Relaxed structures from a DFT study of an O vacancy near the interface of amorphous HfO2 on monolayer WS2

They can include metastable forms and reference structures, such as a clean host or a free molecule. Learned potentials proposed many of the starting structures, and made any amorphous part.

A periodic cell (H16Hf92O191S64W32, charge +1, net moment 1 μB), relaxed in HSE06+D3(BJ):
395
Lattice="12.6809 10.9819 0 -12.6808 10.9819 0 0 0 19.6542" pbc="T T T"
S 1.312 1.349 1.537
S -3.438 4.086 1.53
S -0.266 4.087 1.531
S -5.044 6.842 1.52
S -1.856 6.831 1.509
S 1.315 6.839 1.525
S 7.637 6.842 1.512
S -9.776 9.598 1.53
S -6.626 9.593 1.548
S -3.446 9.604 1.545
S -0.261 9.597 1.511
S 2.901 9.6 1.534
S 6.051 9.594 1.548
S 9.231 9.597 1.528
S -8.214 12.334 1.54
S -5.043 12.33 1.523
S 1.311 12.33 1.544
S 4.463 12.335 1.544
S 7.634 12.333 1.519
S 10.827 12.34 1.543
S -6.63 15.073 1.526
S -3.437 15.064 1.526
S -0.264 15.066 1.532
S 6.049 15.075 1.531
S -1.854 17.81 1.501
S 1.318 17.817 1.523
S -0.26 20.577 1.501
S 2.887 4.09 1.552
S 4.458 6.855 1.553
S -1.853 12.336 1.552
S 2.887 15.069 1.559
S 4.46 17.835 1.557
W -1.845 19.646 3.042
W -0.272 0.425 3.08
W -1.855 3.189 3.09
W 1.306 3.174 3.1
W -6.621 5.927 3.081
W -3.453 5.927 3.063
W -0.271 5.924 3.071
W 2.89 5.925 3.092
W 6.061 5.927 3.074
W -8.205 8.678 3.097
W -5.043 8.666 3.076
W -1.843 8.665 3.054
W 1.313 8.669 3.071
W 4.475 8.678 3.097
W 7.638 8.666 3.069
W -9.794 11.419 3.095
W -6.625 11.42 3.089
W -3.458 11.428 3.082
W -0.27 11.407 3.09
W 2.887 11.419 3.102
W 6.056 11.42 3.089
W 9.223 11.424 3.071
W -8.204 14.161 3.092
W -5.037 14.165 3.067
W -1.855 14.172 3.091
W 1.306 14.155 3.106
W 4.477 14.161 3.098
W 7.643 14.165 3.069
W -3.453 16.909 3.054
W -0.271 16.906 3.068
W 2.89 16.906 3.096
W 1.314 19.65 3.064
S 1.291 1.335 4.639
S -3.454 4.104 4.624
S -0.275 4.111 4.637
S 2.9 4.097 4.648
S -5.031 6.84 4.624
S -1.87 6.838 4.602
S 1.308 6.843 4.631
S 4.485 6.839 4.636
S 7.652 6.84 4.615
S -9.799 9.581 4.638
S -6.613 9.588 4.646
S -3.439 9.563 4.589
S -0.267 9.564 4.611
S 2.885 9.579 4.643
S 6.071 9.586 4.644
S 9.244 9.564 4.582
S -8.206 12.333 4.645
S -5.043 12.345 4.633
S -1.875 12.331 4.634
S 1.294 12.319 4.648
S 7.643 12.34 4.628
S 10.804 12.326 4.627
S -6.611 15.084 4.625
S -3.456 15.091 4.622
S -0.276 15.097 4.639
S 6.071 15.082 4.632
S -1.872 17.822 4.594
S 1.305 17.827 4.63
S 4.482 17.823 4.641
S -0.27 20.546 4.6
S 4.477 12.332 4.65
S 2.899 15.079 4.654
H -3.659 10.128 6.69
H 9.028 10.105 6.727
H -1.411 7.476 6.952
H -1.409 18.405 6.958
H -3.689 3.387 7.16
O -10.205 13.038 7.228
H -3.684 14.411 7.16
O -0.796 10.677 7.287
O 11.86 10.674 7.269
O 2.487 13.03 7.256
O -0.652 2.579 7.362
H 6.282 5.449 7.435
O -0.551 7.55 7.372
O -3.54 10.798 7.367
O 9.124 10.784 7.398
O -0.634 13.573 7.358
O -0.546 18.503 7.369
H 6.295 16.398 7.508
O 1.58 4.79 7.62
O -5.963 6.283 7.615
O 6.711 6.31 7.557
O 3.62 6.646 7.646
Hf -1.966 12.194 7.557
Hf 10.69 12.188 7.591
O 1.594 15.76 7.651
O 3.628 17.609 7.692
O -8.391 9.82 7.841
O -7.367 14.893 7.808
O 4.3 9.812 7.856
O -3.754 13.824 7.926
O 8.94 13.786 7.93
O 5.332 14.866 7.865
O -10.793 9.803 7.963
O 1.898 9.798 7.99
Hf 1.027 2.884 8.327
Hf 3.583 4.763 8.288
O -1.692 5.028 8.333
Hf -9.607 11.527 8.326
Hf 3.094 11.519 8.349
O -7.527 12.103 8.27
O 5.18 12.072 8.308
Hf 3.592 15.714 8.327
Hf -0.036 9.312 8.433
Hf 1.033 13.85 8.36
O -1.679 16.013 8.373
Hf -0.049 20.288 8.392
O -5.142 9.013 8.501
O 7.561 8.976 8.534
Hf 0.085 5.85 8.562
Hf -9.445 8.249 8.645
Hf 0.103 16.821 8.6
Hf 3.236 8.244 8.65
Hf -6.108 13.606 8.667
Hf 6.583 13.564 8.722
Hf -6.726 10.25 8.866
Hf 5.973 10.203 8.891
O 1.276 7.532 9.075
O 1.273 18.538 9.077
O 1.066 1.154 9.306
Hf 7.188 7.034 9.273
Hf -5.487 7.096 9.288
O 7.506 11.644 9.344
O -5.2 11.681 9.265
O 1.038 12.112 9.328
O -1.993 8.86 9.433
Hf -3.592 10.078 9.418
O -1.983 19.823 9.424
O -3.597 6.437 9.455
Hf 9.091 10.06 9.461
O -2.235 11.721 9.455
O 10.444 11.703 9.488
O -3.586 17.426 9.451
O 2.952 3.25 9.595
Hf -3.063 4.422 9.611
O -7.402 8.108 9.599
O 5.288 8.092 9.588
O 2.955 14.187 9.621
O 7.516 15.305 9.626
O -5.213 15.402 9.58
Hf -3.077 15.403 9.629
O 0.539 4.276 9.888
O 0.542 15.252 9.903
O 3.703 5.579 10.179
O 3.706 16.508 10.217
O -9.521 11.169 10.34
O 0.415 20.747 10.345
O -0.509 6.559 10.448
O 0.442 9.706 10.395
O 3.163 11.177 10.353
O -6.735 13.544 10.533
O -0.46 17.554 10.503
O -1.602 3.195 10.616
O 5.95 13.506 10.593
O -1.588 14.192 10.614
O 3.043 8.308 10.771
O 5.798 10.536 10.826
O -6.917 10.603 10.801
O 3.041 19.277 10.772
O 8.458 8.534 10.903
O -4.252 8.551 10.871
Hf -2.46 18.347 10.945
Hf -2.481 7.368 10.955
O -4.136 13.648 11.037
O -6.196 6.209 11.083
O 6.476 6.234 11.109
Hf 0.873 7.931 11.195
Hf -11.487 11.546 11.192
Hf 1.163 11.512 11.217
O 8.534 13.575 11.155
Hf 0.868 19.006 11.17
Hf 4.61 7.011 11.316
O -3.815 10.938 11.329
Hf -2.381 12.562 11.341
Hf 4.616 17.957 11.302
O -2.43 5.357 11.388
O 8.913 10.889 11.431
Hf -5.575 12.069 11.43
Hf 10.296 12.543 11.393
O -2.421 16.349 11.398
Hf 2.951 4.04 11.452
Hf 7.081 12.03 11.515
Hf 2.989 14.937 11.504
Hf -0.498 4.69 11.623
Hf 6.869 15.128 11.611
Hf -5.845 15.158 11.571
Hf -0.479 15.656 11.661
Hf -8.65 10.187 11.88
Hf 4.036 10.223 11.898
O 1.492 5.463 11.97
O 1.531 16.311 12.02
O 1.807 2.343 12.113
O -1.05 8.252 12.149
O 1.811 13.271 12.143
O -0.614 0.767 12.199
O -0.649 11.758 12.219
O -1.091 19.296 12.162
O 4.879 4.249 12.304
O 4.915 15.219 12.347
O -7.457 8.601 12.5
O 5.174 8.615 12.538
O -10.636 10.212 12.484
O 2.091 10.287 12.542
Hf -4.427 9.31 12.785
Hf 8.266 9.284 12.803
O -3.411 7.414 13.018
O 4.657 11.657 13.029
O 1.464 18.834 13.033
O -4.461 4.687 13.084
O 3.754 6.548 13.148
O 1.518 7.921 13.053
O -8.213 11.594 13.117
O -5.833 13.422 13.054
O 6.877 13.425 13.126
O -4.496 15.679 13.053
O 3.748 17.543 13.139
O -3.364 18.45 13.07
O -5.579 10.882 13.173
O 7.219 10.889 13.293
O -2.888 12.69 13.317
O -0.357 3.615 13.376
O 9.958 12.715 13.397
O -0.382 14.537 13.393
O -2.738 9.848 13.547
O -0.491 17.079 13.629
O 2.784 4.09 13.692
O -0.482 6.178 13.716
O 2.825 14.987 13.741
Hf 1.784 6.122 14.004
Hf 1.814 17.028 13.99
Hf 1.337 2.718 14.139
Hf -1.631 7.968 14.08
Hf -1.552 18.808 14.085
O -6.656 5.983 14.212
O 6.024 5.975 14.203
Hf -1.51 11.366 14.16
Hf 11.534 11.565 14.236
Hf 1.337 13.581 14.177
Hf -7.675 7.755 14.341
Hf -4.156 14.013 14.3
Hf 8.581 14.006 14.324
Hf -4.621 6.304 14.433
Hf 4.998 7.75 14.372
O -5.502 8.336 14.419
O 7.168 8.32 14.418
Hf 1.605 9.479 14.419
Hf -6.79 11.89 14.446
Hf -4.633 17.28 14.419
Hf 1.551 20.406 14.365
Hf 4.649 4.506 14.452
O -0.43 9.617 14.55
Hf 5.934 11.897 14.514
Hf 4.673 15.449 14.49
O -0.543 20.58 14.454
O -11.376 11.531 14.591
O 1.722 11.544 14.723
O -9.163 9.128 14.809
O 3.553 9.113 14.886
O -7.887 13.516 15.133
O -2.692 17.095 15.131
Hf -1.101 4.823 15.245
O -2.673 6.205 15.176
O 4.797 13.485 15.2
Hf -1.116 15.719 15.178
O 0.949 15.547 15.335
O -0.25 2.033 15.441
O 0.964 4.6 15.355
O 1.344 7.563 15.405
O -0.235 12.76 15.386
O 1.317 18.528 15.352
O -4.872 4.553 15.538
O 3.465 5.891 15.481
O -5.164 12.778 15.549
O -2.509 14.241 15.488
O -4.886 15.523 15.524
O 3.451 16.844 15.478
O -2.508 3.335 15.573
O 7.546 12.812 15.593
O -6.994 10.31 15.664
O 5.688 10.312 15.709
O 10.245 11.499 15.7
O 9.922 8.696 15.768
O -2.487 11.533 15.843
O -2.707 8.723 15.908
O 2.275 2.58 16.084
O 2.266 13.588 16.157
O -7.474 7.826 16.369
O 5.241 7.81 16.405
O -0.723 17.565 16.354
O -0.683 6.535 16.492
O 7.862 6.942 16.487
O -4.842 6.966 16.511
Hf -5.639 8.92 16.597
Hf 7.064 8.91 16.609
O -11.064 9.706 16.589
O -7.392 15.507 16.607
O 5.286 15.516 16.626
O 1.646 9.692 16.681
Hf -11.398 11.754 16.731
Hf -8.807 9.525 16.829
Hf 1.282 11.724 16.765
Hf 3.896 9.534 16.889
Hf -1.462 2.162 17.112
O 8.093 10.552 17.083
Hf -1.462 13.08 17.071
Hf -8.425 13.465 17.093
Hf 4.224 13.459 17.149
Hf -2.539 18.11 17.074
Hf -2.493 7.142 17.156
Hf 10.257 10.207 17.24
O -4.61 10.521 17.17
O -0.854 15.087 17.163
Hf 0.808 18.73 17.227
Hf 1.252 4.002 17.318
O -0.824 4.124 17.255
Hf 0.844 7.744 17.283
O 12.078 11.166 17.343
O -9.351 11.528 17.265
Hf 1.224 14.984 17.316
Hf -5.471 5.092 17.357
Hf -2.413 10.196 17.382
O 3.335 11.535 17.357
Hf -5.472 16.055 17.351
Hf 3.82 6.021 17.461
O -0.611 11.134 17.455
Hf -4.933 12.538 17.515
Hf 3.798 17.003 17.456
Hf 7.733 12.552 17.553
O 3.066 7.934 17.837
O 1.603 16.936 17.838
O 3.021 18.927 17.784
O 1.665 5.933 17.867
O -6.883 12.561 17.925
O -1.094 19.483 17.863
O 3.26 4.004 18.038
O -1.044 8.479 17.965
O 5.793 12.567 17.966
O 0.539 13.225 18.047
O 0.588 2.226 18.054
O -7.07 9.48 18.139
O -4.853 14.42 18.15
O 3.241 15.026 18.068
O 8.958 8.556 18.198
O 5.662 9.472 18.173
O 9.742 12.224 18.163
O -2.948 12.259 18.214
O 7.842 14.433 18.161
O -3.5 16.658 18.229
O -3.522 5.689 18.26
O -3.669 8.544 18.304
O -7.021 6.107 18.529
O 5.679 6.07 18.543
H 5.831 10.346 18.544
H -6.892 10.355 18.504
H -3.152 4.919 18.696
H -3.113 15.89 18.655
H 5.848 6.799 19.143
H -6.856 6.851 19.113
H -3.756 8.423 19.25
H 8.893 8.512 19.154

A periodic cell (H16Hf92O191S64W32), relaxed in HSE06+D3(BJ):
395
Lattice="12.6809 10.9819 0 -12.6808 10.9819 0 0 0 19.6542" pbc="T T T"
S 1.313 1.374 1.535
S -3.436 4.107 1.529
S -0.264 4.109 1.531
S -5.041 6.864 1.516
S -1.853 6.852 1.507
S 1.318 6.86 1.525
S 7.639 6.864 1.513
S -9.774 9.622 1.527
S -6.624 9.618 1.546
S -3.444 9.628 1.54
S -0.258 9.619 1.507
S 2.904 9.621 1.533
S 6.054 9.618 1.547
S 9.235 9.626 1.529
S -8.212 12.359 1.54
S -5.041 12.355 1.524
S -1.851 12.36 1.55
S 1.313 12.353 1.54
S 4.467 12.358 1.542
S 7.638 12.356 1.52
S 10.829 12.363 1.543
S -6.628 15.097 1.529
S -3.436 15.086 1.528
S -0.264 15.088 1.53
S 6.052 15.098 1.529
S -1.854 17.832 1.5
S 1.32 17.839 1.519
S -0.258 20.601 1.498
S 2.89 4.114 1.555
S 4.461 6.877 1.554
S 2.89 15.093 1.555
S 4.463 17.858 1.552
W -1.841 8.688 3.05
W -1.842 19.669 3.04
W -0.269 0.448 3.078
W -1.853 3.211 3.09
W 1.308 3.197 3.101
W -3.451 5.95 3.06
W -0.269 5.946 3.071
W 2.892 5.948 3.095
W -6.618 5.95 3.077
W 6.062 5.95 3.076
W -8.203 8.701 3.094
W -5.04 8.689 3.072
W 1.315 8.692 3.069
W 4.478 8.701 3.097
W 7.641 8.689 3.068
W -9.792 11.442 3.094
W -6.623 11.444 3.089
W -0.269 11.43 3.087
W 2.889 11.442 3.099
W 6.058 11.444 3.088
W 9.226 11.449 3.072
W -3.456 11.45 3.08
W -8.202 14.185 3.094
W -5.035 14.188 3.07
W -1.853 14.194 3.091
W 1.308 14.179 3.103
W 4.479 14.185 3.095
W 7.645 14.188 3.069
W -3.451 16.931 3.055
W -0.269 16.929 3.066
W 2.893 16.929 3.092
W 1.316 19.673 3.06
S 1.293 1.357 4.638
S -3.452 4.129 4.624
S -0.273 4.134 4.638
S -5.028 6.864 4.62
S -1.869 6.861 4.599
S 1.309 6.867 4.632
S 4.487 6.863 4.639
S 7.655 6.865 4.616
S -9.797 9.603 4.635
S -6.611 9.609 4.643
S -3.436 9.585 4.585
S -0.266 9.587 4.607
S 2.886 9.604 4.641
S 6.074 9.609 4.643
S 9.247 9.586 4.579
S 1.295 12.342 4.644
S 10.807 12.348 4.627
S -8.205 12.355 4.646
S -5.04 12.366 4.633
S -1.873 12.352 4.633
S 4.479 12.355 4.648
S 7.644 12.364 4.629
S -6.609 15.108 4.628
S -3.452 15.114 4.623
S -0.273 15.12 4.637
S 6.072 15.107 4.629
S -1.869 17.846 4.592
S 4.485 17.846 4.638
S 1.308 17.85 4.626
S -0.266 20.567 4.597
S 2.901 4.119 4.651
S 2.901 15.103 4.651
H -3.646 10.129 6.691
H 9.05 10.079 6.723
H -1.424 7.458 6.975
H -1.42 18.4 6.971
H -3.698 3.388 7.154
O -10.213 13.034 7.237
O 2.488 13.014 7.246
H -3.688 14.416 7.175
O -0.799 10.675 7.284
O 11.864 10.659 7.264
O -0.654 2.569 7.356
H 6.273 5.437 7.44
O -0.553 7.538 7.372
O -3.541 10.803 7.367
O 9.125 10.762 7.393
O -0.633 13.574 7.355
O -0.547 18.492 7.36
H 6.3 16.406 7.476
O 1.578 4.776 7.627
O -5.961 6.292 7.577
O 6.716 6.292 7.556
Hf -1.964 12.194 7.567
Hf 10.694 12.172 7.573
O 1.598 15.753 7.642
O 3.621 6.622 7.66
O 3.634 17.603 7.675
O -8.387 9.817 7.835
O -7.368 14.882 7.818
O 5.328 14.857 7.839
O 4.307 9.795 7.856
O -3.76 13.821 7.935
O 8.924 13.783 7.921
O -10.787 9.798 7.96
O 1.902 9.787 7.978
Hf 1.017 2.871 8.344
Hf 3.576 4.737 8.308
O -1.689 5.021 8.338
Hf -9.603 11.523 8.331
Hf 3.098 11.505 8.341
O -7.521 12.096 8.269
O 5.183 12.064 8.289
Hf 3.596 15.712 8.319
Hf -0.034 9.304 8.425
Hf 1.04 13.843 8.355
O -1.694 16.014 8.374
Hf -0.042 20.272 8.396
O -5.131 8.997 8.498
Hf 0.088 5.84 8.576
Hf -9.442 8.242 8.635
O 7.567 8.95 8.574
Hf 0.098 16.809 8.593
Hf 3.241 8.227 8.652
Hf -6.105 13.596 8.678
Hf 6.586 13.564 8.7
Hf -6.717 10.234 8.857
Hf 5.979 10.195 8.891
O 1.275 7.529 9.073
O 1.28 18.522 9.062
O 1.041 1.136 9.309
Hf 7.175 7 9.285
Hf -5.487 7.067 9.274
O 7.504 11.635 9.316
O -5.199 11.674 9.266
O 1.031 12.105 9.319
O -3.587 6.444 9.445
O -1.99 8.856 9.425
Hf -3.591 10.07 9.421
O -1.963 19.818 9.417
Hf 9.105 10.043 9.466
O -2.231 11.715 9.46
O 10.453 11.703 9.473
O -3.59 17.437 9.483
O 2.947 3.216 9.605
Hf -3.075 4.424 9.613
O -7.391 8.096 9.581
O 5.281 8.07 9.595
O 2.955 14.186 9.611
O -5.218 15.414 9.591
Hf -3.08 15.412 9.646
O 7.488 15.358 9.589
O 0.55 4.275 9.898
O 0.537 15.237 9.894
O 3.696 5.546 10.196
O 3.725 16.503 10.208
O -9.53 11.171 10.336
O 3.151 11.169 10.343
O 0.425 20.715 10.346
O 0.437 9.707 10.38
O -0.499 6.557 10.461
O -6.74 13.539 10.54
O -0.453 17.537 10.485
O -1.586 3.213 10.59
O 5.953 13.51 10.565
O -1.595 14.193 10.618
O 3.039 8.289 10.769
O -6.91 10.581 10.789
O 5.775 10.564 10.812
O 3.054 19.274 10.753
O -4.242 8.55 10.87
Hf -2.475 7.364 10.954
O 8.542 8.579 10.957
O -4.145 13.643 11.035
Hf -2.438 18.352 10.971
O -6.193 6.219 11.091
O 6.465 6.227 11.125
O 8.538 13.622 11.064
Hf 0.873 7.942 11.198
Hf -11.522 11.519 11.197
Hf 1.158 11.51 11.209
Hf 0.882 18.972 11.181
Hf -8.063 6.983 11.299
Hf 4.592 6.985 11.333
O -3.819 10.937 11.33
Hf -2.388 12.563 11.344
Hf 10.299 12.575 11.346
O -2.434 5.355 11.386
O 8.907 10.935 11.39
Hf -5.589 12.06 11.441
O -2.412 16.348 11.411
Hf 2.943 3.995 11.479
Hf 7.094 12.027 11.484
Hf 2.993 14.939 11.496
Hf -0.492 4.686 11.646
Hf 6.864 15.133 11.586
Hf -5.849 15.154 11.588
Hf -0.471 15.656 11.663
Hf -8.65 10.199 11.872
Hf 4.027 10.214 11.89
O 1.507 5.428 11.982
O 1.543 16.326 11.997
O 1.776 2.306 12.108
O -1.048 8.266 12.144
O 1.817 13.265 12.131
O -0.655 0.754 12.215
O -0.65 11.756 12.213
O -1.026 19.262 12.163
O 4.879 4.245 12.318
O 4.919 15.205 12.337
O -7.467 8.603 12.501
O 5.158 8.611 12.517
O -10.631 10.213 12.475
O 2.071 10.255 12.52
Hf -4.419 9.309 12.782
Hf 8.446 9.376 12.867
O -3.404 7.411 13.013
O 1.526 18.838 13.031
O -4.478 4.688 13.073
O 1.527 7.886 13.051
O -8.151 11.622 13.062
O 4.608 11.633 13.054
O -5.821 13.423 13.06
O 6.877 13.414 13.087
O -4.496 15.685 13.058
O 3.777 17.516 13.139
O -3.343 18.448 13.086
O 3.774 6.529 13.194
O -5.562 10.88 13.186
O 7.204 10.876 13.256
O -2.881 12.69 13.319
O 9.804 12.676 13.326
O -0.382 3.6 13.377
O -0.366 14.533 13.387
O -2.729 9.845 13.546
O -0.473 17.082 13.623
O 2.776 4.027 13.698
O -0.485 6.169 13.685
O 2.826 14.982 13.726
Hf 1.788 6.075 14.012
Hf 1.82 17.035 13.99
Hf -1.622 7.962 14.074
Hf 11.118 11.263 14.096
Hf -1.554 18.859 14.111
Hf 1.31 2.596 14.156
O -6.642 5.966 14.224
O 6.03 5.98 14.235
Hf -1.5 11.361 14.155
Hf 1.347 13.571 14.169
Hf -7.656 7.743 14.342
Hf -4.146 14.021 14.305
Hf 8.549 14.013 14.316
Hf -4.612 6.303 14.428
Hf 5.055 7.78 14.359
O -5.493 8.328 14.411
O 7.212 8.342 14.431
Hf 1.613 9.45 14.41
Hf -4.617 17.296 14.425
Hf 1.608 20.426 14.379
Hf 4.631 4.501 14.467
O -0.421 9.608 14.546
Hf -6.784 11.896 14.454
Hf 5.934 11.877 14.491
Hf 4.675 15.444 14.48
O -0.452 20.562 14.519
O -10.97 11.513 14.666
O 1.726 11.523 14.708
O -9.121 9.104 14.833
O 3.561 9.095 14.878
Hf -1.106 4.795 15.198
O -2.667 6.2 15.163
O -7.882 13.508 15.15
O 4.814 13.48 15.187
Hf -1.099 15.736 15.168
O -2.68 17.109 15.152
O 0.941 4.558 15.34
O 0.962 15.536 15.331
O -0.221 1.767 15.371
O 1.347 7.539 15.397
O -0.224 12.747 15.376
O 1.368 18.515 15.361
O -2.481 3.283 15.479
O -4.849 4.554 15.547
O 3.413 5.81 15.519
O -2.49 14.247 15.478
O -4.869 15.527 15.533
O 3.463 16.824 15.48
O -5.151 12.78 15.55
O 7.539 12.797 15.585
O -6.973 10.317 15.674
O 5.706 10.299 15.695
O -2.479 11.528 15.838
O 10.192 11.492 15.789
O -2.698 8.719 15.904
O 9.956 8.7 15.857
O 2.273 2.59 16.116
O 2.279 13.571 16.142
O -0.693 17.563 16.346
O -7.443 7.818 16.372
O 5.252 7.812 16.394
O -0.68 6.513 16.483
O 7.869 6.943 16.504
O -4.824 6.966 16.51
Hf -5.623 8.92 16.593
Hf 7.074 8.905 16.614
O -11.038 9.666 16.631
O -7.391 15.502 16.626
O 5.302 15.505 16.628
O 1.654 9.672 16.673
Hf -11.398 11.704 16.711
Hf 1.294 11.705 16.748
Hf -8.79 9.514 16.847
Hf 3.897 9.503 16.883
Hf -1.442 2.086 17.028
Hf -2.482 7.128 17.143
Hf -1.449 13.078 17.059
Hf -8.443 13.437 17.109
Hf 4.242 13.437 17.138
Hf -2.502 18.087 17.109
O -0.84 4.067 17.18
O -4.593 10.52 17.183
O 8.085 10.53 17.172
O -0.839 15.084 17.161
Hf 0.836 18.711 17.234
Hf 1.234 3.973 17.306
Hf 0.847 7.715 17.276
Hf 10.267 10.183 17.344
O -9.339 11.511 17.302
O 3.346 11.517 17.344
Hf 1.239 14.969 17.305
Hf -5.465 5.09 17.36
Hf -2.402 10.189 17.376
O -0.601 11.124 17.447
O 12.072 11.1 17.413
Hf -5.475 16.057 17.35
Hf 3.805 5.971 17.48
Hf -4.927 12.54 17.517
Hf 7.755 12.548 17.548
Hf 3.813 16.979 17.456
O 3.067 7.903 17.831
O 1.629 16.912 17.845
O 3.062 18.901 17.806
O 1.647 5.906 17.885
O -6.872 12.55 17.93
O -1.058 19.416 17.935
O 0.563 2.2 18.021
O -1.031 8.465 17.958
O 5.809 12.554 17.964
O 0.552 13.212 18.034
O 3.256 3.979 18.072
O -7.042 9.469 18.148
O 3.257 14.996 18.064
O 5.652 9.464 18.172
O 9.755 12.249 18.183
O -2.933 12.268 18.209
O -4.856 14.421 18.156
O 7.827 14.433 18.172
O -3.498 5.67 18.251
O -3.65 8.532 18.304
O 8.995 8.522 18.258
O -3.501 16.647 18.251
O -7.01 6.105 18.538
O 5.676 6.081 18.549
H -6.864 10.35 18.501
H 5.829 10.346 18.523
H -3.125 4.88 18.648
H -3.133 15.86 18.659
H -6.851 6.886 19.073
H 5.837 6.855 19.093
H -3.734 8.406 19.25
H 8.908 8.398 19.204
